First-principles data

orthorhombic Cu2GeSe3 (Imm2, No. 44), (100) face, 8.1 Å thick film by r²SCAN (remark: doubtful) → density of electronic states g(E) within roughly 0.2 eV on either side of the Fermi level 0.123 states/eV per atom
δ-WN (P-6m2, No. 187), (11-20) face, 10.0 Å thick film by PBEsol → density of electronic states g(E) within roughly 0.2 eV on either side of the Fermi level 0.483 states/eV per atom
Li2AgSn2 (I41/amd, No. 141), (001) face, 19.8 Å thick film by PBEsol → density of electronic states g(E) within roughly 0.2 eV on either side of the Fermi level 0.382 states/eV per atom
hexagonal TaSi2 by PBEsol → density of electronic states g(E) within roughly 0.2 eV on either side of the Fermi level 0.367 states/eV per atom